DFT results

DFT (PBEsol) run on cubic InAlO₃ [Pm3̄m] finished: average DOS within approximately ±0.2 eV of the Fermi level = 0.231 states/eV per atom
DFT (PBE) run on tetragonal Ta₂MoC₃ [I4/mmm], under uniaxial strain of -1% in the [100] direction finished: average DOS within approximately ±0.2 eV of the Fermi level = 0.377 states/eV per atom, strain energy per atom = 1.615 meV/atom, axial stress under uniaxial loading (tensile positive) = -4.799 GPa
AM05 run on tetragonal ScHfCu₂ [P4/mmm] finished: average DOS within approximately ±0.2 eV of the Fermi level = 1.123 states/eV per atom
DFT-LDA run on rhombohedral SnTiC₂ [R3̄m], lattice fixed to that of SnTiN₂ finished: average DOS within approximately ±0.2 eV of the Fermi level = 0.480 states/eV per atom, mean Fermi velocity ⟨v_F⟩ = 5.106 10⁵ m/s
DFT (PBE) run on rhombohedral LiNbSe₃ [R3̄c], at a pressure of 16 GPa (remark: doubtful) finished: average DOS within approximately ±0.2 eV of the Fermi level = 0.155 states/eV per atom
LDA (VWN) run on WGeSi [I4mm], +2.25% shear strain between [100] and [001] finished: average DOS within approximately ±0.2 eV of the Fermi level = 0.174 states/eV per atom, mean Fermi velocity ⟨v_F⟩ = 4.865 10⁵ m/s
PW91 run on trigonal AgSb₂GaSe₅ [P3m1] finished: average DOS within approximately ±0.2 eV of the Fermi level = 0.219 states/eV per atom
DFT (PBE) run on rhombohedral PtCoO₂ [R3̄m] (remark: doubtful) finished: average DOS within approximately ±0.2 eV of the Fermi level = 0.141 states/eV per atom, mean Fermi velocity ⟨v_F⟩ = 5.956 10⁵ m/s
DFT (PBEsol) run on rhombohedral FeCoNi₂ [R3̄m], under biaxial strain of -1.5% in the (0001) plane, other dimensions fixed finished: average DOS within approximately ±0.2 eV of the Fermi level = 1.004 states/eV per atom, mean Fermi velocity ⟨v_F⟩ = 3.206 10⁵ m/s, spin polarization ratio near the Fermi energy = -60.98 %, maximum atom-resolved spin moment = 2.329 Bohr magnetons, strain energy per atom = 9.228 meV/atom, average in-plane stress (σ_xx + σ_yy)/2 (tensile > 0) = -8.691 GPa
DFT (PBE) run on orthorhombic PdNiSi₂ [Pmc2₁] finished: average DOS within approximately ±0.2 eV of the Fermi level = 0.261 states/eV per atom
DFT (PBE) run on monoclinic Pt₃PdGeSi₃ [Pm], under biaxial strain of +0.8% in the (001) plane finished: average DOS within approximately ±0.2 eV of the Fermi level = 0.256 states/eV per atom, strain energy per atom = 1.318 meV/atom, average in-plane stress (σ_xx + σ_yy)/2 (tensile > 0) = 1.777 GPa
DFT-LDA run on trigonal ZrTaTe₄ [P3̄m1], under uniaxial strain of +1.5% in the [112̄0] direction finished: average DOS within approximately ±0.2 eV of the Fermi level = 0.549 states/eV per atom, strain energy per atom = 1.505 meV/atom, axial stress under uniaxial loading (tensile positive) = 1.312 GPa
DFT-LDA run on D022 TiAl₃ [I4/mmm] finished: average DOS within approximately ±0.2 eV of the Fermi level = 0.428 states/eV per atom
DFT (PBE) run on orthorhombic ordered Hf₀.₇₅Ti₀.₂₅C [Pmmm] finished: average DOS within approximately ±0.2 eV of the Fermi level = 0.137 states/eV per atom
LAK run on InAlCO [P3m1] (remark: doubtful: the average over energy may be far from the value at the Fermi level itself, and can even change the other way) finished: average DOS within approximately ±0.2 eV of the Fermi level = 0.080 states/eV per atom
revTPSS run on tetragonal LaPd₂Ge₂ [I4/mmm], under uniaxial strain of -1.5% in the [001] direction finished: average DOS within approximately ±0.2 eV of the Fermi level = 0.529 states/eV per atom
DFT (PBE) run on hexagonal WSiC₂ [P6₃mc], under uniaxial strain of -1.5% in the [0001] direction finished: average DOS within approximately ±0.2 eV of the Fermi level = 0.474 states/eV per atom, strain energy per atom = 3.218 meV/atom, axial stress under uniaxial loading (tensile positive) = -6.002 GPa
DFT (PBE) run on orthorhombic ZrNbN₂ [Pmm2] finished: average DOS within approximately ±0.2 eV of the Fermi level = 0.529 states/eV per atom, mean Fermi velocity ⟨v_F⟩ = 3.316 10⁵ m/s
DFT (PBE) run on tetragonal Rb₂Sn₂O₅ [P4/mmm] finished: average DOS within approximately ±0.2 eV of the Fermi level = 0.083 states/eV per atom, G_VRH = 33.41 GPa, aggregate Young's modulus Y (VRH) = 85.75 GPa, elastic constant C11 = 121.0 GPa, elastic constant C12 = 92.25 GPa, elastic constant C13 = 27.68 GPa
DFT-LDA run on rhombohedral Mg₂Ag₃Zn [R3̄m], lattice fixed to that of Mg₂Cu₃Zn finished: average DOS within approximately ±0.2 eV of the Fermi level = 0.352 states/eV per atom
revPBE run on rhombohedral SrAg₄Sb₂ [R3̄m], lattice fixed to that of SrAg₄Bi₂ finished: average DOS within approximately ±0.2 eV of the Fermi level = 0.100 states/eV per atom
WC run on tetragonal Pt₅InP [P4/mmm], under biaxial strain of +1% in the (110) plane, other dimensions fixed finished: average DOS within approximately ±0.2 eV of the Fermi level = 0.208 states/eV per atom
revPBE run on tetragonal WSe₃ [P4/nmm] (remark: doubtful) finished: average DOS within approximately ±0.2 eV of the Fermi level = 0.305 states/eV per atom
DFT (PBEsol) run on cubic Mg₄Ag₃Au [Im3̄m] (remark: doubtful) finished: average DOS within approximately ±0.2 eV of the Fermi level = 0.295 states/eV per atom